At the r2SCAN on HSE06 geometries level, a vanadium substitutional on Zr in baddeleyite (O₂Zr) (charge +2, spin 1/2, about C1 symmetry, nucleus: O with 4 Zr at 2.15 to 2.30 Å, 2.54 Å from the atom with the most spin) (remark: a lower, rearranged state exists; in a test radical the isotropic part was over 25% off the all-electron value) shows an isotropic hyperfine interaction with the oxygen-17 nucleus of -5.60 MHz and an electron–nuclear dipolar coupling constant T for ¹⁷O (A∥ = A_iso + 2T) of -4.32 MHz.

According to G0W0@ωB97X-D3(BJ)//ωB97X-D3(BJ), gaseous Mo(CO)4(SMe2) (name: tetracarbonyl(dimethyl sulfide)molybdenum) (remark: not checked against measurements) has a binding energy of occupied level 1, counted from the highest, with levels of like energy grouped of 7.4 eV, a binding energy of occupied level 2, counted from the highest, with levels of like energy grouped of 7.6 eV, a binding energy of occupied level 3, counted from the highest, with levels of like energy grouped of 10.3 eV, a binding energy of occupied level 4, counted from the highest, with levels of like energy grouped of 12.7 eV, a binding energy of occupied level 5, counted from the highest, with levels of like energy grouped of 13.2 eV and a binding energy of occupied level 6, counted from the highest, with levels of like energy grouped of 13.8 eV.

At the r²SCAN level, Ti diffusion via vacancies in trigonal Al₃Ni₂ in P3̄m1 (substitutional on the Ni site, paired with V_Ni) (remark: this method missed its lab check; an upper bound) shows a diffusion activation energy at constant vacancy concentration of 1.12 eV.

At the harmonic transition-state theory on RPBE//rev-vdW-DF2 level, the elementary step TiBr₄* → TiBr₃* + Br* on the Al termination of Al₃Ti(110) at 17.1 nm⁻² H precoverage (cell cross-section 1.4 nm^2) (remark: the layer rearranges into a higher form than its reference, and a lower one may exist; the search may have missed a lower arrangement of the layer; may be too fast, as any rise to the separated fragments isn't counted) shows a lg(k_fwd/s⁻¹) at 200 °C of 4.9, a lg(k_fwd/s⁻¹) at 300 °C of 6.3 and a lg(k_fwd/s⁻¹) at 400 °C of 7.2.

At the optB86b-vdW on r2SCAN geometries level, Ir diffusion via vacancies in cubic Mo in Im3̄m (substitutional on the Mo site, paired with V_Mo) (remark: not checked against measurements) shows a 3D migration barrier of 1.10 eV, a highest saddle-point energy for solute jumps, relative to the most stable solute–vacancy pair of 0.93 eV and a vacancy–solute binding energy, positive for attraction of 0.51 eV.

According to r2SCAN+rVV10, monolayer Cl-terminated Ge(111) (one Cl per top Ge atom) after uptake of a further 1.6 Cl atoms per nm² (1.25 nm^2 surface supercell) (remark: a rebuilt layer, which a real surface needn't reach) has a broken back-bond count per simulation cell of 1.

At the LAK ΔSCF on r2SCAN geometries level, an O atom (neighbours Ga at 1.95 Å (which has 5 O), Ga at 2.01 Å (6 O), In at 2.07 Å (5 O), Ga at 2.26 Å (4 O); 2.57 Å from the defect) at interstitial H (charge -1; as H on metal; nearest metals Ga at 1.6 Å, In at 2.1 Å, Ga at 3.0 Å, Ga at 3.0 Å and Ga at 3.3 Å) in non-crystalline In-Ga oxide of metal composition In:Ga = 1:5 (remark: not checked against measurements; a learned potential made the glass; usually not the lowest form at this charge; without the cell's charged background, about 0.2 eV higher per unit of positive charge) shows an EB(O 1s) − ⟨EB(O 1s, defect-free film)⟩ of -0.92 eV.

At the rev-vdW-DF2 level, a bilayer of α-In2Se3-type In2S3 (fourfold side up) on α-In2Se3-type In2S3 (fourfold side down) midway between AbBcA BaCcB and AbBcA CbAaC stacking (layers pressed together at 2 GPa, registry given from bottom to top, anions as capital letters) (remark: not checked against measurements; a layer's own planes slip at some shifts, so it may keep its form only by symmetry) shows an energy (enthalpy) relative to AbBcA BaCcB stacking of 44.73 meV per unit cell and a distance from the top atomic plane of the lower layer to the bottom atomic plane of the upper layer of 2.749 angstrom.

At the ωB97X-D3(BJ) level, gaseous La(NH2)(NEtMe)2⁺ (doublet, cation of: amidobis(ethylmethylamido)lanthanum) shows a distance from the La centre to the nearest ligand N atom of 2.224 angstrom, a maximum centre-to-ligand La–N distance of 2.589 angstrom, a min ∠N-La-N of 95 ° and a maximum N-La-N angle of 110 °.

According to r²SCAN, an O atom (bonded to 4 Zn; 3.43 Å from the defect) at interstitial H (charge +1; as a hydroxyl; nearest metals Ga at 2.5 Å, Zn at 2.6 Å, Zn at 2.7 Å, Ga at 2.8 Å and Zn at 3.0 Å) in non-crystalline Ga-Zn oxide of metal composition Ga:Zn = 1:2 (remark: such values missed their lab check; a learned potential made the glass; includes a lasting rearrangement of the glass) has a ¹⁷O quadrupole coupling constant (C_Q) of -1.15 MHz and an EFG asymmetry parameter η of 0.53.

According to r²SCAN, a hydroxyl's O at interstitial H (charge +1) in a-InGaZnO₄ (cooling rate 270 K/ps) (remark: such values missed their lab check; a learned potential made the glass; some sites include a lasting rearrangement of the glass) has an absolute value of C_Q(¹⁷O), averaged over 36 sites of 5.56 MHz, a minimum magnitude of the ¹⁷O quadrupolar coupling constant C_Q over 36 sites of 2.76 MHz, a max abs(C_Q) of ¹⁷O over 36 sites of 7.03 MHz, a standard deviation (1σ) of the magnitude of the ¹⁷O quadrupolar coupling constant C_Q over 36 sites of 0.95 MHz and a ¹⁷O C_Q magnitude (mean of the 7 sites with 2 In and 1 Zn neighbors) of 5.39 MHz.

At the ωB97M-V/SMD//B3LYP-D4 level, the second transition state in the aqueous oxidation of the Si-B bond of SiF3-BH3⁻ (a cluster model of boron-doped silicon) by peracetic acid (3 further explicit waters, etchant at 1 mol/L, multistep oxidation; at this point: B-O forms, Si-B breaks, O-O breaks and H transfer) shows a Wiberg bond index of the Si–B bond to the leaving group of 0.80, an IAO partial charge of the central Si of 1.74 e and a q_IAO(leaving B) of -0.77 e.

According to DD-PBE0 on HSE06 geometries, a Ta_{Hf} center in polar orthorhombic HfO₂ in Pca2₁ (charge 0, spin 1/2, about C1 symmetry, nucleus: Hf with 7 O at 2.04 to 2.26 Å, 3.38 Å from the atom with the most spin) (remark: the electron may be partly the host's own) has an atomic spin population (Voronoi partitioning) of 0.007 electrons.

According to LDA, NaCl-type ZnO with Mn substituting 33.3% of the cations (stress-free, Zn₃₂Mn₁₆O₄₈ SQS supercell, one configuration) (remark: the same calculation in r2SCAN+rVV10 missed its lab check; an electronic state is unsure; a structure has almost no gap, so the k-mesh may be too coarse) has an E − Ewz of 150.8 meV per formula unit.

According to r²SCAN, an O atom (bonded to 4 In; 2.60 Å from the defect) at an O vacancy holding one H (charge +1; as H on metal; the missing O was bonded to 4 In; nearest metals In at 2.1 Å, In at 2.1 Å, In at 2.5 Å, In at 2.9 Å and Zn at 3.7 Å) in amorphous multicomponent oxide with In, Ga and Zn cations in a mole ratio of 10:1:1 (remark: such values missed their lab check; a learned potential made the glass) has a ¹⁷O quadrupole coupling constant (C_Q) of 1.91 MHz and an EFG asymmetry parameter η of 0.49.

At the r2SCAN+rVV10 level, a shorted metal-ferroelectric-metal structure of Pca2_1 Hf₀.₅Zr₀.₅O₂(001) with Mo(110) as top and bottom electrodes (8 cation planes thick, ordered alloy, bcc Mo strained to fit the film, abrupt single-domain model, polarization counted from cubic fluorite, with Ti in place of the metal of the electrode's first plane at its top interface, polarized away from the top interface, planes counted from the interface that the polarization points away from) (remark: not checked against measurements) shows a mean cation Bader charge q_Bader in cation plane 1 of 2.26 e, a mean cation Bader charge q_Bader in cation plane 2 of 2.67 e, a mean cation Bader charge q_Bader in cation plane 3 of 2.67 e, a mean cation Bader charge q_Bader in cation plane 4 of 2.67 e, a mean cation Bader charge q_Bader in cation plane 5 of 2.67 e and a mean cation Bader charge q_Bader in cation plane 6 of 2.67 e.

According to rev-vdW-DF2, the band of the O-H stretch of OH bonded to Hf (the higher in wavenumber of 2 such; one mode per cell) at the reacting site after the step Hf-O-H* + Ti(OMe)4 → Hf-O-Ti(OMe)3* + MeOH (earlier: HfCl4 binds at O-H and loses Cl as HCl, then H2O replaces the grafted group's Cl with OH, releasing HCl (three times)) on α-cristobalite SiO₂(101) with a single-silanol density of 4.9 nm⁻² (supercell cross-section 1.6 nm²) (remark: not checked against measurements; the product may have lower forms) has an infrared intensity per cell for polarization perpendicular to the surface of 5.9 km/mol.

At the r2SCAN molecular dynamics level, the recoil ejection of Mg from the surface of MgO(100) surface without adsorbates (one trajectory, Mg atom with 5 Mg-O bonds to the surface, 0.04 Å down from the highest atom, given 18.21 eV at 50° from the outward surface normal, random unshadowed azimuth, cell area 1.41 nm², T = 0 K) shows a Mg kinetic energy perpendicular to the surface at 60.93 fs of 1.19 eV, a Mg kinetic energy perpendicular to the surface at 80.39 fs of 0.60 eV and a Mg kinetic energy perpendicular to the surface at 106.52 fs of 0.33 eV.

According to HISS, interstitial C near the interface of HfO2/SiO2 on Si(001) (model 2) (0.1 Å into the amorphous SiO2 from interface 3, the second interface of SiO2 with HfO2, bonded to 2 O + 1 Si at charge +2, bonded to 1 Hf + 1 O + 1 Si at charge -1) (remark: one site in one model; includes a wider rearrangement of the stack; not converged with the cell's size; the same calculation in HSE06 missed its lab check) has a spacing of the (q/q−1) and (q+1/q) charge transition levels, U_eff = ε(q/q−1) − ε(q+1/q), at q = +1 of 0.00 eV and a spacing of the (q/q−1) and (q+1/q) charge transition levels, U_eff = ε(q/q−1) − ε(q+1/q), at q = 0 of 0.58 eV.

According to PBEsol, polar orthorhombic (Pca21) HfO₂ with Ga on 9.38% of the cation sites and V on 9.38% of the cation sites (mechanically free, single Hf₂₆Ga₃V₃O₆₄ SQS, monodomain, long axis as 1, polarization as 3, sign of P taken from the fluorite reference) (remark: not checked against measurements; functionals disagree widely) has a piezoelectric tensor element e33 of -1.43 C m⁻².

At the r2SCAN+rVV10 level, the Cl adatom on free-standing monolayer GeSe (puckered) (remark: not checked against measurements) shows a ΔHf(q = 0) vs Cl₂ gas of -0.95 eV.

According to PBE0-D3(BJ)//ωB97X-D3(BJ), the gas-phase ligand exchange TaH2I3 + BH3 → TaH3I2 + BH2I (remark: not checked against measurements) has an enthalpy of reaction at 298 K of 80.1 kJ mol⁻¹.

At the r²SCAN level, a Co_{In} center in cubic Al₃As₄In in P4̄3m (ordered alloy) shows a shortest Co–As separation, defect charge +1 of 2.34 angstrom, a Co dopant offset from the lattice site at q = +1 of 0.03 angstrom, a shortest Co–As separation, defect charge -1 of 2.40 angstrom and a Co dopant offset from the lattice site at q = -1 of 0.00 angstrom.

According to DD-PBE0 on HSE06 geometries, the N_{O}–N_{O} pair in HfO₄Zr in Pc (polar orthorhombic phase, Hf and Zr in alternate (001) planes, charge +3, spin 1/2, on the O site with 2 Hf and 1 Zr at a mean 2.11 Å and the O site with 2 Hf and 2 Zr at a mean 2.19 Å, about C1 symmetry, nucleus: O with 2 Hf at 2.04 to 2.15 Å and 1 Zr at 2.18 Å, 2.61 Å from the atom with the most spin) has an isotropic hyperfine interaction with the oxygen-17 nucleus of -9.77 MHz, an electron–nuclear dipolar coupling constant T for ¹⁷O (A∥ = A_iso + 2T) of -3.98 MHz, an e²qQ/h for ¹⁷O of 0.96 MHz and an atomic spin population (Voronoi partitioning) of 0.024 electrons.